Calculated properties

[ωB97M-V//ωB97X-D3(BJ)] vapor-phase conversion of TaF5 to Ta(CH3C(O)O)F4 by protonolysis with CH3C(O)OH (byproduct HF) (remark: this method missed its lab check on transition metals' reaction enthalpies): reaction enthalpy at 298 K = -18.1 kJ/mol, Gibbs energy of reaction at 100 °C and 1 bar = -6.6 kJ/mol, Gibbs energy of reaction at 200 °C and 1 bar = -3.4 kJ/mol, Gibbs energy of reaction at 300 °C and 1 bar = -0.3 kJ/mol, Gibbs energy of reaction at 400 °C and 1 bar = 2.7 kJ/mol
[ωB97M-V//ωB97X-D3(BJ)] gas-phase ligand exchange Pt(CH3)3Cp + AlCl3 → Pt(CH3)2CpCl + Al(CH3)Cl2 (remark: not checked against measurements): reaction enthalpy at 298 K = 66.9 kJ/mol, Gibbs energy of reaction at 100 °C and 1 bar = 64.6 kJ/mol, Gibbs energy of reaction at 200 °C and 1 bar = 64.0 kJ/mol, Gibbs energy of reaction at 300 °C and 1 bar = 63.2 kJ/mol, Gibbs energy of reaction at 400 °C and 1 bar = 62.5 kJ/mol
[ωB97M-V//ωB97X-D3(BJ)] abstraction Ga(CH3)3(g) + Br(g) → Ga(CH2)(CH3)2(g) + HBr(g): reaction enthalpy at 298 K = 57.0 kJ/mol, Gibbs energy of reaction at 100 °C and 1 bar = 45.1 kJ/mol, Gibbs energy of reaction at 200 °C and 1 bar = 41.3 kJ/mol, Gibbs energy of reaction at 300 °C and 1 bar = 37.4 kJ/mol, Gibbs energy of reaction at 400 °C and 1 bar = 33.3 kJ/mol
[r²SCAN-D4//ωB97X-D3(BJ)] gas-phase ligand exchange Co(acac)2 + SiH(CH3)3 → CoH(acac) + Si(CH3)3(OC(CH3)(CHC(CH3)(O))), acac: acetylacetonate (remark: not checked against measurements): reaction enthalpy at 298 K = 143.7 kJ/mol